hexagonal Cs₂NaAs in P6₃/mmc, hexagonal / r²SCAN+rVV10 / calculated density 3.87 g/cm³ / E_hull (compound itself excluded from the hull) -3 meV per atom / cohesive energy (E_coh) 1.93 eV/atom
C14 YMg₂ in P6₃/mmc, hexagonal / r2SCAN / calculated density 2.93 g/cm³ / E_hull (compound itself excluded from the hull) -7 meV per atom / cohesive energy (E_coh) 2.63 eV/atom / density of states at the Fermi energy 0.90 per eV per atom
tetragonal Rb₂PdSi₅S₁₂ in P4/n, tetragonal / r2SCAN / calculated density 2.33 g/cm³ / E_hull (compound itself excluded from the hull) 12 meV per atom / cohesive energy (E_coh) 4.13 eV/atom
Mg2SnSe4 in P2/m / r2SCAN / calculated density 4.87 g/cm³ / E_hull (compound itself excluded from the hull) 30 meV per atom / cohesive energy (E_coh) 3.39 eV/atom
tetragonal Ho₂InGe₂ in P4/mbm, tetragonal / r2SCAN / calculated density 8.79 g/cm³ / E_hull (compound itself excluded from the hull) 5 meV per atom / density of states at the Fermi energy 0.44 per eV per atom
Ti2Si3Se in Cmcm / r²SCAN+rVV10 / calculated density 4.74 g/cm³ / E_hull (compound itself excluded from the hull) 2 meV per atom / cohesive energy (E_coh) 5.27 eV/atom / density of states at the Fermi energy 0.20 per eV per atom
tetragonal actinium oxybromide in P4/nmm, tetragonal / r²SCAN+rVV10 / calculated density 7.77 g/cm³ / E_hull (compound itself excluded from the hull) -215 meV per atom / cohesive energy (E_coh) 6.07 eV/atom [measured: density 7.9 g/cm³ (tetragonal, 298 K)]
tetragonal Cu₄MgO₅ in I4/m, tetragonal / r²SCAN+rVV10 / calculated density 6.09 g/cm³ / cohesive energy (E_coh) 4.38 eV/atom
Cu2HgSnTe2Se2 in C2 / r²SCAN+rVV10 / calculated density 6.63 g/cm³ / E_hull (compound itself excluded from the hull) 23 meV per atom / cohesive energy (E_coh) 3.09 eV/atom
trigonal Na₃Si₂B₆ in P3̄m1, trigonal / r2SCAN / calculated density 2.14 g/cm³ / E_hull (compound itself excluded from the hull) 27 meV per atom / cohesive energy (E_coh) 4.63 eV/atom
trigonal PbBi₂Te₇ in P3̄m1, trigonal / r²SCAN+rVV10 / calculated density 7.28 g/cm³ / E_hull (compound itself excluded from the hull) 36 meV per atom / cohesive energy (E_coh) 2.77 eV/atom
orthorhombic TaS₂Br₂ in Fddd, orthorhombic / r2SCAN / calculated density 5.42 g/cm³ / cohesive energy (E_coh) 4.25 eV/atom
hexagonal Ti₄₈Si₁₅I in P6̄m2, hexagonal, no spin / r2SCAN / calculated density 4.74 g/cm³ / cohesive energy (E_coh) 5.04 eV/atom / density of states at the Fermi energy 0.868 per eV per atom
Pd2Cd3 in P2/m / r²SCAN+rVV10 / calculated density 10.49 g/cm³ / E_hull (compound itself excluded from the hull) 17 meV per atom / cohesive energy (E_coh) 2.95 eV/atom / density of states at the Fermi energy 0.31 per eV per atom
triclinic Cs₆Ta₅Nb(O₂)F₃₄ in P1, triclinic / r²SCAN+rVV10 / calculated density 4.92 g/cm³ / E_hull (compound itself excluded from the hull) 35 meV per atom / cohesive energy (E_coh) 5.28 eV/atom
tetragonal NaLiMgZn₂Sn₂S₈ in P4̄, tetragonal / r2SCAN / calculated density 3.24 g/cm³ / E_hull (compound itself excluded from the hull) 70 meV per atom / cohesive energy (E_coh) 3.44 eV/atom
Ti16Ge8O47Te in P1, no spin / HSE06 / calculated density 2.59 g/cm³
rhombohedral Sc₂CO in R3̄m, rhombohedral / r2SCAN / calculated density 4.08 g/cm³ / E_hull (compound itself excluded from the hull) 18 meV per atom / density of states at the Fermi energy 0.02 per eV per atom
orthorhombic CsBaSr₂Ge₄ in Pmmn, orthorhombic / r2SCAN / calculated density 4.70 g/cm³ / E_hull (compound itself excluded from the hull) 56 meV per atom / cohesive energy (E_coh) 3.29 eV/atom / density of states at the Fermi energy 0.43 per eV per atom
hexagonal KPt₆Si₄ in P6/mmm, hexagonal / r2SCAN / calculated density 10.88 g/cm³ / E_hull (compound itself excluded from the hull) 212 meV per atom / cohesive energy (E_coh) 5.40 eV/atom / density of states at the Fermi energy 0.25 per eV per atom
trigonal Ni₂Cu₅Sn₆Sb₂ in P3̄m1, trigonal / r2SCAN / calculated density 8.17 g/cm³ / E_hull (compound itself excluded from the hull) 42 meV per atom / cohesive energy (E_coh) 3.59 eV/atom / density of states at the Fermi energy 0.33 per eV per atom
monoclinic antimony telluride in C2/m, monoclinic / rev-vdW-DF2 / calculated density 6.30 g/cm³ / E_hull (compound itself excluded from the hull) 8 meV per atom [measured: Sb2Te3 (tetradymite, R-3m): density 6.44 g/cm³]
trigonal LiScTe₂ in P3̄m1, trigonal / r2SCAN / calculated density 4.90 g/cm³ / E_hull (compound itself excluded from the hull) -45 meV per atom / cohesive energy (E_coh) 3.93 eV/atom
Zn3C4H4Cl6 in P-1 / r2SCAN / calculated density 2.60 g/cm³ / cohesive energy (E_coh) 3.83 eV/atom